First-principles data

Compound	System	Method	Remark	Solute segregation energy from its most stable site in bulk Ru to the most favourable segregation site (negative for exothermic segregation) [eV]
S at the (10-12)[1-210] symmetric tilt grain boundary in hcp Ru	1.46 solute atoms per nm²	RPBE	the same calculation in r2SCAN missed its lab check	-1.32